β-Si3N4 (space group P6_3/m), Nb_Si, charge -1, spin 1, about Cs symmetry, nucleus: Nb with 5 N at 1.96 to 2.60 Å, part of the defect and with the most spin by HSE06 hybrid DFT (remark: not checked against measurements) → ⁹³Nb quadrupolar coupling constant (C_Q) 39.7 MHz, nuclear quadrupole coupling asymmetry η 0.80
m-ZrO2, Nb_Zr-H_i complex, charge +1, spin 1/2, about C1 symmetry, nucleus: Nb with 7 O at 2.05 to 2.21 Å and 1 H at 2.34 Å, part of the defect and with the most spin by HSE06 hybrid DFT (remark: not checked against measurements) → ⁹³Nb quadrupolar coupling constant (C_Q) -85.6 MHz, nuclear quadrupole coupling asymmetry η 0.38
C (space group Fd-3m), Nb on C's site, charge -1, spin 1, about Td symmetry, nucleus: Nb with 12 C at 1.90 to 2.59 Å, part of the defect and with the most spin by r2SCAN on HSE06 geometries (remark: not checked against measurements) → ⁹³Nb quadrupolar coupling constant (C_Q) 0.00 MHz
monoclinic HfO2, Nb_Hf-Si_Hf complex, charge 0, spin 1/2, about C1 symmetry, nucleus: Nb with 7 O at 2.01 to 2.27 Å, part of the defect and with the most spin by r2SCAN on HSE06 geometries (remark: not checked against measurements; the sign means little, as η is near 1) → ⁹³Nb quadrupolar coupling constant (C_Q) -70.4 MHz